Relaxed structures from a DFT study of these cases:
- a 2-atom Fe cluster on α-cristobalite SiO2(101) with 4.9 single silanols per nm²
- a single Fe adatom on α-cristobalite SiO2(101) with 4.9 single silanols per nm²
- a 3-atom Fe cluster on α-cristobalite SiO2(101) with 4.9 single silanols per nm²
- a 4-atom Fe cluster on α-cristobalite SiO2(101) with 4.9 single silanols per nm²
- a 5-atom Fe cluster on α-cristobalite SiO2(101) with 4.9 single silanols per nm²
- a 6-atom Fe cluster on α-cristobalite SiO2(101) with 4.9 single silanols per nm²

They can include metastable forms and reference structures, such as a clean host or a free molecule. Learned potentials proposed many of the starting structures, and made any amorphous part.

A slab (Fe4H16O64Si32, net moment 14 μB), relaxed in r2SCAN+rVV10 with the first 40 atoms held:
116
Lattice="12.8567 0 0 -2.0524 12.6918 0 0 0 26.8" pbc="T T F"
H 7.08 2.814 2
H 3.353 5.987 2
H -0.375 9.16 2
H 8.755 12.333 2
H 1.73 0.184 2.474
H 10.859 3.357 2.474
H 7.132 6.53 2.474
H 3.405 9.703 2.474
O 5.86 1.102 3.332
O 2.133 4.275 3.332
O 11.262 7.448 3.332
O 7.535 10.621 3.332
Si 6.589 2.542 3.355
Si 2.862 5.715 3.355
Si -0.866 8.888 3.355
Si 8.264 12.061 3.355
Si 2.254 0.294 3.843
O 9.267 0.518 3.774
Si 11.383 3.467 3.843
O 5.539 3.691 3.774
Si 7.656 6.64 3.843
O 1.812 6.864 3.774
Si 3.929 9.813 3.843
O 10.941 10.037 3.774
O 0 2.816 3.898
O 9.129 5.989 3.898
O 5.402 9.162 3.898
O 1.675 12.335 3.898
Si 5.232 0.017 4.345
O 2.383 1.84 4.29
Si 1.505 3.19 4.345
O 11.512 5.013 4.29
Si 10.634 6.363 4.345
O 7.785 8.186 4.29
Si 6.907 9.536 4.345
O 4.058 11.359 4.29
O 7.806 2.578 4.414
O 4.078 5.75 4.414
O 0.351 8.923 4.414
O 9.48 12.096 4.414
Si 9.104 1.721 4.844
Si 5.378 4.889 4.848
O 10.409 2.673 4.864
O 6.677 5.85 4.865
Si 1.656 8.066 4.853
O 2.952 9.029 4.862
Si 10.771 11.237 4.85
O -0.774 12.184 4.867
O 5.305 0.64 5.83
O 1.488 3.796 5.849
O 10.686 7.014 5.818
O 6.903 10.189 5.821
O 8.889 1.141 6.328
O 5.196 4.276 6.331
O 10.502 10.668 6.339
O 1.532 7.483 6.354
O 9.255 5.318 7.201
Si 4.649 0.439 7.282
Si 0.91 3.582 7.346
Si 10.03 6.737 7.26
O 5.519 8.56 7.325
Si 6.293 9.986 7.297
O 1.692 11.782 7.252
O 0.155 2.15 7.401
O 3.672 1.687 7.574
O 8.987 7.924 7.596
O -0.105 4.78 7.728
O 5.287 11.175 7.685
Si 9.427 1.343 7.838
Si 5.738 4.5 7.84
Si 1.996 7.75 7.888
O -0.333 10.177 7.925
Si 11.042 10.814 7.854
O 10.881 0.653 7.989
O 7.208 3.877 8.048
O 5.863 6.081 8.139
O 9.621 2.908 8.206
O 3.465 7.14 8.19
O 2.086 9.342 8.176
Si 8.751 4.26 8.324
Si 1.162 10.651 8.262
O -1.671 12.358 8.309
O 5.759 0.374 8.444
Si 12.392 1.048 8.407
O 2.131 3.635 8.409
O 11.177 6.748 8.394
Si 5.033 7.434 8.367
O 7.503 9.981 8.366
Si 3.449 2.768 8.749
Si 8.761 9.05 8.736
O 8.37 0.656 8.828
Si -0.318 5.971 8.811
O 0.922 7.004 8.821
O 4.71 3.779 8.856
O 10.072 9.99 8.855
Si 5.085 12.298 8.857
O 8.924 4.94 9.796
O 1.238 11.257 9.809
O 12.501 1.688 9.892
O 5.379 7.926 9.913
H 1.152 12.216 9.94
O 3.263 1.875 10.099
H 6.329 8.045 10.123
O 8.32 8.317 10.13
H 9.768 4.799 10.241
O -0.539 5.359 10.295
H 8.749 7.481 10.346
O 5.058 11.713 10.343
H 12.119 1.214 10.633
H 4.408 11.032 10.665
H 2.987 2.302 10.913
H -0.015 5.747 11.009
Fe 3.949 8.655 11.208
Fe 2.206 10.041 11.22
Fe 1.977 7.917 12.249
Fe 3.295 9.569 13.282

A slab (Fe4H16O64Si32, net moment 14 μB), relaxed in r2SCAN+rVV10 with the first 40 atoms held:
116
Lattice="12.8567 0 0 -2.0524 12.6918 0 0 0 26.8" pbc="T T F"
H 7.08 2.814 2
H 3.353 5.987 2
H -0.375 9.16 2
H 8.755 12.333 2
H 1.73 0.184 2.474
H 10.859 3.357 2.474
H 7.132 6.53 2.474
H 3.405 9.703 2.474
O 5.86 1.102 3.332
O 2.133 4.275 3.332
O 11.262 7.448 3.332
O 7.535 10.621 3.332
Si 6.589 2.542 3.355
Si 2.862 5.715 3.355
Si -0.866 8.888 3.355
Si 8.264 12.061 3.355
Si 2.254 0.294 3.843
O 9.267 0.518 3.774
Si 11.383 3.467 3.843
O 5.539 3.691 3.774
Si 7.656 6.64 3.843
O 1.812 6.864 3.774
Si 3.929 9.813 3.843
O 10.941 10.037 3.774
O 0 2.816 3.898
O 9.129 5.989 3.898
O 5.402 9.162 3.898
O 1.675 12.335 3.898
Si 5.232 0.017 4.345
O 2.383 1.84 4.29
Si 1.505 3.19 4.345
O 11.512 5.013 4.29
Si 10.634 6.363 4.345
O 7.785 8.186 4.29
Si 6.907 9.536 4.345
O 4.058 11.359 4.29
O 7.806 2.578 4.414
O 4.078 5.75 4.414
O 0.351 8.923 4.414
O 9.48 12.096 4.414
Si 9.1 1.716 4.849
O 10.404 2.673 4.866
Si 5.379 4.891 4.85
O 6.681 5.848 4.867
Si 1.649 8.068 4.851
O 2.957 9.016 4.865
Si 10.781 11.24 4.856
O -0.774 12.196 4.861
O 5.311 0.68 5.808
O 1.488 3.819 5.837
O 10.633 7.011 5.821
O 6.932 10.144 5.839
O 8.87 1.113 6.327
O 5.197 4.303 6.345
O 1.443 7.516 6.357
O 10.621 10.677 6.36
Si 4.672 0.36 7.243
O 1.89 11.61 7.16
Si 0.922 3.556 7.326
O 9.309 5.337 7.338
Si 10.034 6.783 7.297
Si 6.351 9.902 7.322
O 0.106 2.168 7.353
O 5.616 8.462 7.378
O 3.599 1.508 7.6
O 9.009 7.963 7.681
O 5.299 11.08 7.665
Si 9.441 1.274 7.833
O -0.051 4.774 7.769
O 10.9 0.609 7.945
Si 5.742 4.453 7.861
Si 2.019 7.698 7.86
Si -1.702 10.887 7.88
O 7.227 3.844 8.026
O 3.475 7.022 7.974
O -0.216 10.276 8.057
O 9.594 2.839 8.213
O 5.826 5.999 8.31
O 11.263 6.836 8.344
O 2.165 9.249 8.286
Si 1.328 10.63 8.326
O -1.598 12.443 8.289
O 5.824 0.407 8.372
Si 12.381 1.075 8.409
O 2.161 3.521 8.362
Si 8.763 4.21 8.355
Si 4.992 7.379 8.401
O 7.539 9.984 8.411
Si 3.461 2.653 8.733
O 8.416 0.525 8.839
O 4.758 3.599 8.819
Si -0.292 6.005 8.781
Si 8.855 9.124 8.816
O 10.154 10.075 8.848
Si 5.079 12.239 8.774
O 1.001 6.95 8.87
O 9.006 4.838 9.848
O 1.528 11.397 9.76
O 12.285 1.653 9.905
O 5.125 8.022 9.892
H 3.326 0.855 10.109
O 3.301 1.827 10.165
H 2.406 11.311 10.158
O 4.693 11.595 10.218
O -0.647 5.473 10.313
O 8.697 8.505 10.299
H 0.125 2.179 10.356
H 11.258 5.362 10.467
H 7.871 8.058 10.502
H 5.213 10.854 10.541
H 8.688 4.327 10.597
H 4.709 7.507 10.603
Fe 0.759 4.539 11.505
Fe 2.356 2.948 11.639
Fe 2.99 5.177 11.705
Fe 1.853 4.24 13.572

A slab (Fe4H16O64Si32, net moment 12 μB), relaxed in r2SCAN+rVV10 with the first 40 atoms held:
116
Lattice="12.8567 0 0 -2.0524 12.6918 0 0 0 26.8" pbc="T T F"
H 7.08 2.814 2
H 3.353 5.987 2
H -0.375 9.16 2
H 8.755 12.333 2
H 1.73 0.184 2.474
H 10.859 3.357 2.474
H 7.132 6.53 2.474
H 3.405 9.703 2.474
O 5.86 1.102 3.332
O 2.133 4.275 3.332
O 11.262 7.448 3.332
O 7.535 10.621 3.332
Si 6.589 2.542 3.355
Si 2.862 5.715 3.355
Si -0.866 8.888 3.355
Si 8.264 12.061 3.355
Si 2.254 0.294 3.843
O 9.267 0.518 3.774
Si 11.383 3.467 3.843
O 5.539 3.691 3.774
Si 7.656 6.64 3.843
O 1.812 6.864 3.774
Si 3.929 9.813 3.843
O 10.941 10.037 3.774
O 0 2.816 3.898
O 9.129 5.989 3.898
O 5.402 9.162 3.898
O 1.675 12.335 3.898
Si 5.232 0.017 4.345
O 2.383 1.84 4.29
Si 1.505 3.19 4.345
O 11.512 5.013 4.29
Si 10.634 6.363 4.345
O 7.785 8.186 4.29
Si 6.907 9.536 4.345
O 4.058 11.359 4.29
O 7.806 2.578 4.414
O 4.078 5.75 4.414
O 0.351 8.923 4.414
O 9.48 12.096 4.414
Si 1.643 8.062 4.845
Si 9.107 1.722 4.854
O 10.409 2.676 4.864
Si 5.377 4.889 4.853
O 6.677 5.851 4.861
O 2.95 9.017 4.867
Si 10.789 11.238 4.854
O -0.774 12.201 4.864
O 5.225 0.69 5.803
O 1.558 3.857 5.81
O 10.68 7.035 5.81
O 6.84 10.13 5.858
O 5.224 4.258 6.331
O 1.366 7.466 6.314
O 8.955 1.161 6.368
O 10.675 10.66 6.365
O 0.201 2.147 7.227
O 9.272 5.362 7.221
Si 4.656 0.469 7.285
Si 0.926 3.592 7.262
Si 10.066 6.767 7.269
Si 6.312 9.959 7.384
O 1.93 11.694 7.375
O -0.134 4.754 7.617
O 5.539 8.573 7.582
O 3.587 1.613 7.67
O 9.046 7.961 7.657
Si 5.755 4.504 7.845
O 3.477 6.927 7.761
Si 2.017 7.588 7.789
O 5.348 11.2 7.802
Si 9.525 1.404 7.87
Si -1.622 10.871 7.877
O 10.984 0.754 8.074
O 7.232 3.875 8.067
O -0.145 10.271 8.125
O 9.658 2.97 8.228
O 5.89 6.067 8.16
O 2.187 9.148 8.194
O 5.911 0.629 8.286
Si 8.758 4.308 8.345
O 7.621 10.069 8.348
O -1.54 12.433 8.259
Si 12.528 1.114 8.359
O 2.094 3.651 8.379
O 11.248 6.793 8.371
Si 1.426 10.548 8.401
Si 4.906 7.334 8.453
Si -0.31 5.902 8.748
Si 8.892 9.158 8.717
Si 3.408 2.797 8.768
O 4.722 3.728 8.828
O 1.006 6.838 8.816
O 10.208 10.072 8.847
Si 5.131 12.464 8.781
O 8.505 0.671 8.894
O -0.137 1.791 9.828
O 8.939 5.001 9.811
O 1.816 11.113 9.891
O 4.734 7.581 9.99
H 0.755 1.748 10.196
O 3.027 2.173 10.225
H 9.831 4.958 10.181
O -0.692 5.225 10.179
O 8.566 8.509 10.21
H 8.627 7.547 10.3
H 3.716 11.814 10.301
O 4.664 12.052 10.315
H -0.27 4.389 10.402
H 2.077 10.453 10.556
H 3.664 1.613 10.673
Fe 7.102 9.432 11.402
Fe 4.796 8.685 11.465
H 3.667 9.975 11.814
Fe 5.226 10.814 11.859
Fe 6.125 9.278 13.376

A slab (Fe4H16O64Si32, net moment 12 μB), relaxed in PBEsol with the first 40 atoms held:
116
Lattice="12.8567 0 0 -2.0524 12.6918 0 0 0 26.8" pbc="T T F"
H 7.08 2.814 2
H 3.353 5.987 2
H -0.375 9.16 2
H 8.755 12.333 2
H 1.73 0.184 2.474
H 10.859 3.357 2.474
H 7.132 6.53 2.474
H 3.405 9.703 2.474
O 5.86 1.102 3.332
O 2.133 4.275 3.332
O 11.262 7.448 3.332
O 7.535 10.621 3.332
Si 6.589 2.542 3.355
Si 2.862 5.715 3.355
Si -0.866 8.888 3.355
Si 8.264 12.061 3.355
Si 2.254 0.294 3.843
O 9.267 0.518 3.774
Si 11.383 3.467 3.843
O 5.539 3.691 3.774
Si 7.656 6.64 3.843
O 1.812 6.864 3.774
Si 3.929 9.813 3.843
O 10.941 10.037 3.774
O 0 2.816 3.898
O 9.129 5.989 3.898
O 5.402 9.162 3.898
O 1.675 12.335 3.898
Si 5.232 0.017 4.345
O 2.383 1.84 4.29
Si 1.505 3.19 4.345
O 11.512 5.013 4.29
Si 10.634 6.363 4.345
O 7.785 8.186 4.29
Si 6.907 9.536 4.345
O 4.058 11.359 4.29
O 7.806 2.578 4.414
O 4.078 5.75 4.414
O 0.351 8.923 4.414
O 9.48 12.096 4.414
Si 9.11 1.719 4.87
O 10.414 2.68 4.878
Si 5.378 4.888 4.863
O 6.684 5.849 4.883
Si 1.657 8.065 4.86
O 2.96 9.026 4.883
Si 10.778 11.236 4.87
O -0.765 12.187 4.882
O 1.549 3.858 5.821
O 10.624 6.997 5.838
O 6.902 10.211 5.815
O 5.253 0.616 5.851
O 8.954 1.167 6.389
O 5.168 4.294 6.358
O 1.505 7.472 6.366
O 10.557 10.689 6.388
O 0.231 2.092 7.231
Si 4.673 0.397 7.345
Si 0.942 3.549 7.284
Si 10.071 6.766 7.341
Si 6.34 9.997 7.313
O 9.278 5.362 7.43
O 5.653 8.525 7.377
O 1.865 11.661 7.449
O 3.628 1.596 7.668
O -0.143 4.687 7.682
O 9.076 7.984 7.741
O 5.283 11.153 7.709
Si 9.489 1.374 7.919
Si 5.74 4.457 7.874
Si 2.061 7.652 7.883
Si -1.712 10.859 7.9
O 7.205 3.792 8.014
O -0.253 10.173 7.99
O 10.973 0.748 8.116
O 3.554 7.059 8.091
O 9.613 2.931 8.343
O 5.914 6.023 8.26
O 2.128 9.199 8.335
O 7.591 10.099 8.334
O -1.555 12.409 8.344
O 5.869 0.504 8.433
Si 12.519 1.108 8.403
O 2.123 3.64 8.391
O 11.342 6.806 8.351
Si 5.1 7.409 8.406
Si 8.691 4.265 8.487
Si 1.25 10.56 8.472
Si 3.412 2.743 8.797
Si -0.253 5.89 8.765
Si 8.829 9.176 8.809
O 8.484 0.569 8.9
O 4.711 3.713 8.892
O 1.1 6.769 8.853
Si 5.121 12.315 8.853
O 10.15 10.1 8.954
O -0.141 1.852 9.85
O 5.409 8.033 9.903
O 8.637 4.811 10.005
O 1.353 11.153 9.99
H 0.785 1.874 10.175
O 2.985 2.081 10.232
H 12.138 4.234 10.283
O -0.515 5.193 10.256
H 7.351 8.42 10.311
O 8.333 8.561 10.272
O 4.921 11.698 10.34
H 9.27 5.474 10.397
H 3.424 1.252 10.493
H 4.032 11.357 10.54
H 5.001 7.584 10.662
H 0.949 10.514 10.658
Fe 11.578 6.707 11.405
Fe 0.439 8.145 11.473
Fe 9.66 7.717 11.626
Fe -1.461 9.091 11.656

A slab (Fe4H16O64Si32, net moment 12 μB), relaxed in rev-vdW-DF2 with the first 40 atoms held:
116
Lattice="12.8567 0 0 -2.0524 12.6918 0 0 0 26.8" pbc="T T F"
H 7.08 2.814 2
H 3.353 5.987 2
H -0.375 9.16 2
H 8.755 12.333 2
H 1.73 0.184 2.474
H 10.859 3.357 2.474
H 7.132 6.53 2.474
H 3.405 9.703 2.474
O 5.86 1.102 3.332
O 2.133 4.275 3.332
O 11.262 7.448 3.332
O 7.535 10.621 3.332
Si 6.589 2.542 3.355
Si 2.862 5.715 3.355
Si -0.866 8.888 3.355
Si 8.264 12.061 3.355
Si 2.254 0.294 3.843
O 9.267 0.518 3.774
Si 11.383 3.467 3.843
O 5.539 3.691 3.774
Si 7.656 6.64 3.843
O 1.812 6.864 3.774
Si 3.929 9.813 3.843
O 10.941 10.037 3.774
O 0 2.816 3.898
O 9.129 5.989 3.898
O 5.402 9.162 3.898
O 1.675 12.335 3.898
Si 5.232 0.017 4.345
O 2.383 1.84 4.29
Si 1.505 3.19 4.345
O 11.512 5.013 4.29
Si 10.634 6.363 4.345
O 7.785 8.186 4.29
Si 6.907 9.536 4.345
O 4.058 11.359 4.29
O 7.806 2.578 4.414
O 4.078 5.75 4.414
O 0.351 8.923 4.414
O 9.48 12.096 4.414
Si 9.108 1.716 4.876
O 10.416 2.679 4.889
Si 5.376 4.885 4.869
O 6.686 5.847 4.893
Si 1.654 8.062 4.863
O 2.962 9.024 4.893
Si 10.779 11.234 4.874
O -0.764 12.189 4.892
O 5.26 0.635 5.847
O 1.544 3.857 5.827
O 10.631 7.004 5.841
O 6.91 10.205 5.825
O 8.936 1.141 6.386
O 5.152 4.279 6.36
O 1.467 7.452 6.358
O 10.565 10.663 6.386
O 0.226 2.073 7.232
Si 4.664 0.395 7.335
Si 0.931 3.536 7.288
Si 10.056 6.754 7.336
Si 6.321 9.97 7.315
O 9.284 5.331 7.396
O 5.633 8.494 7.353
O 1.865 11.644 7.398
O 3.606 1.583 7.67
O -0.171 4.668 7.688
O 9.037 7.955 7.74
O 5.261 11.131 7.705
Si 9.49 1.335 7.914
Si 5.741 4.438 7.873
Si 2.053 7.621 7.867
Si -1.694 10.824 7.898
O 7.207 3.757 7.984
O 3.538 6.984 8.027
O -0.232 10.132 7.997
O 10.973 0.689 8.085
O 9.63 2.899 8.331
O 5.928 6.007 8.26
O 2.166 9.175 8.31
O -1.531 12.381 8.331
O 5.852 0.488 8.439
Si 12.516 1.068 8.393
O 2.108 3.628 8.406
O 11.306 6.793 8.381
Si 5.071 7.377 8.387
O 7.557 10.061 8.367
Si 1.283 10.538 8.44
Si 8.695 4.23 8.454
Si 3.404 2.731 8.809
Si -0.272 5.879 8.765
O 1.073 6.771 8.848
Si 8.821 9.156 8.816
O 8.476 0.542 8.903
O 4.712 3.695 8.897
O 10.153 10.068 8.937
Si 5.105 12.292 8.859
O -0.181 1.803 9.854
O 5.297 8.024 9.887
O 8.614 4.791 9.972
O 1.417 11.156 9.951
H 0.725 1.807 10.223
O 2.994 2.063 10.25
H 12.134 4.257 10.326
O -0.51 5.212 10.277
O 8.421 8.54 10.309
O 4.912 11.668 10.348
H 9.266 5.403 10.386
H 7.452 8.418 10.426
H 3.473 1.266 10.535
H 4.037 11.293 10.546
H 4.807 7.636 10.63
H 1.08 10.541 10.663
Fe 11.718 6.724 11.57
Fe 0.622 8.153 11.737
Fe 9.786 7.74 11.784
Fe -1.297 9.098 11.964

A slab (Fe4H16O64Si32, net moment 12 μB), relaxed in PBEsol with the first 40 atoms held:
116
Lattice="12.8567 0 0 -2.0524 12.6918 0 0 0 26.8" pbc="T T F"
H 7.08 2.814 2
H 3.353 5.987 2
H -0.375 9.16 2
H 8.755 12.333 2
H 1.73 0.184 2.474
H 10.859 3.357 2.474
H 7.132 6.53 2.474
H 3.405 9.703 2.474
O 5.86 1.102 3.332
O 2.133 4.275 3.332
O 11.262 7.448 3.332
O 7.535 10.621 3.332
Si 6.589 2.542 3.355
Si 2.862 5.715 3.355
Si -0.866 8.888 3.355
Si 8.264 12.061 3.355
Si 2.254 0.294 3.843
O 9.267 0.518 3.774
Si 11.383 3.467 3.843
O 5.539 3.691 3.774
Si 7.656 6.64 3.843
O 1.812 6.864 3.774
Si 3.929 9.813 3.843
O 10.941 10.037 3.774
O 0 2.816 3.898
O 9.129 5.989 3.898
O 5.402 9.162 3.898
O 1.675 12.335 3.898
Si 5.232 0.017 4.345
O 2.383 1.84 4.29
Si 1.505 3.19 4.345
O 11.512 5.013 4.29
Si 10.634 6.363 4.345
O 7.785 8.186 4.29
Si 6.907 9.536 4.345
O 4.058 11.359 4.29
O 7.806 2.578 4.414
O 4.078 5.75 4.414
O 0.351 8.923 4.414
O 9.48 12.096 4.414
Si 9.107 1.72 4.858
O 10.417 2.674 4.88
Si 5.382 4.889 4.863
O 6.684 5.852 4.881
Si 1.658 8.066 4.864
O 2.958 9.03 4.879
Si 10.775 11.235 4.867
O -0.769 12.187 4.883
O 5.314 0.623 5.845
O 10.692 7.011 5.826
O 6.897 10.194 5.828
O 1.477 3.777 5.869
O 8.883 1.159 6.356
O 5.202 4.296 6.364
O 1.522 7.499 6.378
O 10.522 10.666 6.369
O 9.252 5.296 7.206
Si 4.642 0.421 7.297
Si 10.025 6.723 7.268
O 5.504 8.549 7.323
Si 6.277 9.983 7.307
O 1.66 11.773 7.271
O 0.135 2.132 7.447
Si 0.901 3.564 7.376
O 3.673 1.691 7.562
O 8.963 7.908 7.59
O 5.266 11.172 7.706
O -0.114 4.77 7.764
Si 9.402 1.351 7.882
Si 5.727 4.513 7.89
Si 1.984 7.758 7.92
Si 11.028 10.802 7.908
O 10.852 0.642 8.047
O -0.341 10.168 8.029
O 7.2 3.889 8.124
O 5.854 6.092 8.226
O 3.451 7.132 8.227
O 2.098 9.348 8.242
O 9.612 2.913 8.285
Si 1.163 10.659 8.329
Si 8.749 4.279 8.378
O 11.162 6.748 8.418
Si 5.017 7.456 8.412
O 7.49 9.987 8.382
O -1.699 12.345 8.383
O 5.727 0.356 8.49
Si 12.365 1.042 8.472
O 2.12 3.618 8.451
Si 8.73 9.02 8.748
Si 3.446 2.743 8.77
Si -0.329 5.968 8.847
O 8.335 0.662 8.868
O 4.7 3.769 8.9
O 0.909 7.01 8.857
O 10.05 9.956 8.898
Si 5.063 12.278 8.905
O 8.944 5.011 9.834
O 5.368 8.011 9.942
O 1.297 11.297 9.865
O 12.479 1.688 9.962
H 1.283 12.276 9.979
O 3.268 1.809 10.105
H 6.341 8.139 10.134
O 8.236 8.252 10.121
H 9.832 4.929 10.233
O -0.563 5.383 10.348
H 8.587 7.349 10.255
O 5.051 11.699 10.396
H 12.069 1.205 10.696
H 4.384 11.02 10.761
H 2.902 2.213 10.907
H -0.03 5.821 11.047
Fe 4.009 8.739 11.223
Fe 2.261 10.152 11.225
Fe 2.016 8.061 12.094
Fe 3.308 9.662 13.123

A slab (Fe4H16O64Si32, net moment 12 μB), relaxed in rev-vdW-DF2 with the first 40 atoms held:
116
Lattice="12.8567 0 0 -2.0524 12.6918 0 0 0 26.8" pbc="T T F"
H 7.08 2.814 2
H 3.353 5.987 2
H -0.375 9.16 2
H 8.755 12.333 2
H 1.73 0.184 2.474
H 10.859 3.357 2.474
H 7.132 6.53 2.474
H 3.405 9.703 2.474
O 5.86 1.102 3.332
O 2.133 4.275 3.332
O 11.262 7.448 3.332
O 7.535 10.621 3.332
Si 6.589 2.542 3.355
Si 2.862 5.715 3.355
Si -0.866 8.888 3.355
Si 8.264 12.061 3.355
Si 2.254 0.294 3.843
O 9.267 0.518 3.774
Si 11.383 3.467 3.843
O 5.539 3.691 3.774
Si 7.656 6.64 3.843
O 1.812 6.864 3.774
Si 3.929 9.813 3.843
O 10.941 10.037 3.774
O 0 2.816 3.898
O 9.129 5.989 3.898
O 5.402 9.162 3.898
O 1.675 12.335 3.898
Si 5.232 0.017 4.345
O 2.383 1.84 4.29
Si 1.505 3.19 4.345
O 11.512 5.013 4.29
Si 10.634 6.363 4.345
O 7.785 8.186 4.29
Si 6.907 9.536 4.345
O 4.058 11.359 4.29
O 7.806 2.578 4.414
O 4.078 5.75 4.414
O 0.351 8.923 4.414
O 9.48 12.096 4.414
Si 9.105 1.716 4.863
O 10.417 2.673 4.891
Si 5.38 4.886 4.869
O 6.685 5.851 4.891
Si 1.656 8.063 4.868
O 2.96 9.029 4.89
Si 10.773 11.233 4.87
O -0.766 12.186 4.893
O 5.307 0.64 5.844
O 10.687 7.016 5.83
O 6.902 10.2 5.831
O 1.487 3.799 5.862
O 8.875 1.126 6.353
O 5.19 4.278 6.366
O 1.505 7.472 6.374
O 10.511 10.648 6.367
O 9.262 5.287 7.222
Si 4.647 0.421 7.304
Si 10.025 6.725 7.278
O 5.526 8.523 7.316
Si 6.282 9.972 7.31
O 1.704 11.742 7.273
O 0.162 2.118 7.416
Si 0.902 3.568 7.366
O 3.645 1.664 7.597
O 8.956 7.905 7.612
O 5.247 11.146 7.713
O -0.14 4.756 7.755
Si 9.434 1.309 7.87
Si 5.747 4.48 7.886
Si 1.998 7.711 7.912
Si 11.057 10.781 7.895
O 10.89 0.596 8.003
O -0.314 10.123 7.977
O 7.218 3.829 8.083
O 5.901 6.063 8.223
O 3.471 7.069 8.183
O 2.132 9.303 8.244
O 9.65 2.877 8.257
Si 1.189 10.613 8.312
Si 12.401 1.017 8.441
O 2.122 3.638 8.446
Si 8.765 4.233 8.367
O 11.169 6.759 8.428
Si 5.033 7.415 8.392
O 7.493 9.988 8.395
O -1.637 12.33 8.361
O 5.752 0.378 8.488
Si 3.436 2.746 8.789
Si 8.743 9.03 8.77
O 8.38 0.617 8.876
O 4.713 3.751 8.907
Si -0.334 5.95 8.855
O 0.929 6.97 8.866
O 10.074 9.96 8.903
Si 5.072 12.27 8.904
O 8.932 4.928 9.847
O 12.49 1.675 9.933
O 5.323 7.98 9.936
O 1.289 11.231 9.862
H 1.218 12.2 10
O 3.239 1.839 10.144
H 6.278 8.114 10.168
O 8.273 8.293 10.168
H 9.795 4.808 10.285
O -0.568 5.343 10.351
H 8.671 7.425 10.366
O 5.044 11.685 10.401
H 12.106 1.186 10.676
H 4.374 11.024 10.751
H 2.932 2.27 10.956
H -0.036 5.76 11.062
Fe 3.939 8.643 11.287
Fe 2.182 10.068 11.313
Fe 1.932 7.946 12.171
Fe 3.247 9.56 13.219

A slab (Fe5H16O64Si32, net moment 16 μB), relaxed in r2SCAN+rVV10 with the first 40 atoms held:
117
Lattice="12.8567 0 0 -2.0524 12.6918 0 0 0 26.8" pbc="T T F"
H 7.08 2.814 2
H 3.353 5.987 2
H -0.375 9.16 2
H 8.755 12.333 2
H 1.73 0.184 2.474
H 10.859 3.357 2.474
H 7.132 6.53 2.474
H 3.405 9.703 2.474
O 5.86 1.102 3.332
O 2.133 4.275 3.332
O 11.262 7.448 3.332
O 7.535 10.621 3.332
Si 6.589 2.542 3.355
Si 2.862 5.715 3.355
Si -0.866 8.888 3.355
Si 8.264 12.061 3.355
Si 2.254 0.294 3.843
O 9.267 0.518 3.774
Si 11.383 3.467 3.843
O 5.539 3.691 3.774
Si 7.656 6.64 3.843
O 1.812 6.864 3.774
Si 3.929 9.813 3.843
O 10.941 10.037 3.774
O 0 2.816 3.898
O 9.129 5.989 3.898
O 5.402 9.162 3.898
O 1.675 12.335 3.898
Si 5.232 0.017 4.345
O 2.383 1.84 4.29
Si 1.505 3.19 4.345
O 11.512 5.013 4.29
Si 10.634 6.363 4.345
O 7.785 8.186 4.29
Si 6.907 9.536 4.345
O 4.058 11.359 4.29
O 7.806 2.578 4.414
O 4.078 5.75 4.414
O 0.351 8.923 4.414
O 9.48 12.096 4.414
Si 9.1 1.717 4.85
Si 5.381 4.895 4.843
Si 1.649 8.06 4.848
O 10.407 2.668 4.865
O 6.679 5.853 4.863
O 2.947 9.023 4.865
Si 10.782 11.238 4.861
O -0.772 12.194 4.862
O 5.207 0.65 5.836
O 1.548 3.837 5.823
O 10.65 7.01 5.824
O 6.931 10.19 5.819
O 8.848 1.137 6.334
O 5.22 4.306 6.337
O 1.465 7.425 6.322
O 10.638 10.676 6.371
O 0.063 2.184 7.19
O 5.422 8.577 7.226
Si 4.593 0.465 7.312
Si 0.848 3.593 7.254
O 9.231 5.361 7.274
Si 10.006 6.783 7.283
Si 6.248 9.968 7.258
O 1.746 11.748 7.382
O -0.157 4.81 7.581
O 8.993 7.994 7.625
O 5.252 11.197 7.585
O 3.596 1.684 7.68
Si 9.399 1.335 7.844
Si 5.736 4.584 7.845
Si 1.955 7.648 7.848
Si 11.074 10.919 7.919
O 10.86 0.675 7.964
O 7.177 3.931 8.132
O 3.433 7.056 8.104
O 2.065 9.235 8.127
O 9.55 2.901 8.202
O 5.867 6.158 8.157
O -0.316 10.295 8.221
Si 12.364 1.155 8.325
Si 4.97 7.488 8.343
O -1.669 12.49 8.263
O 5.788 0.508 8.396
O 2.001 3.612 8.402
Si 8.734 4.282 8.384
O 11.181 6.81 8.395
O 7.401 9.96 8.39
Si 1.25 10.59 8.395
Si 3.386 2.88 8.745
Si 5.036 12.306 8.746
O 4.645 3.877 8.814
Si -0.374 5.913 8.753
O 0.913 6.897 8.828
Si 8.74 9.129 8.758
O 10 10.136 8.838
O 8.38 0.576 8.852
O 12.469 1.993 9.703
O 5.181 8.116 9.827
O 8.956 4.893 9.87
O 1.603 11.037 9.949
O 4.622 11.583 10.149
H 9.858 4.859 10.216
O -0.722 5.183 10.159
H 6.08 8.074 10.18
O 8.375 8.45 10.19
H 2.549 11.161 10.153
O 3.229 2.306 10.289
H -0.358 4.303 10.327
H 8.939 7.75 10.531
H 5.148 10.842 10.464
H 12.587 1.526 10.586
H 4.042 2.278 10.809
Fe 1.859 1.272 11.436
Fe 0.333 11.679 11.481
Fe -1.763 12.399 12.188
Fe 0.504 1.774 13.259
Fe 2.246 0.202 13.478
